optPBE-vdW predicts that MoPd3 (Pmmn, #59) has a volume of 15.3 Å³/atom. RPA@r2SCAN predicts that NbRu2Cu (P4/mmm) has an enthalpy of formation of -0.07 eV atom⁻¹. HSE06 predicts that ordered Cs0.5Na0.5LiTe (P4mm, #99) has a calculated energy band gap of 2.55 eV. TM predicts that Y2TiInN (P4/mmm, #123) has a calculated energy band gap of 0.00 eV.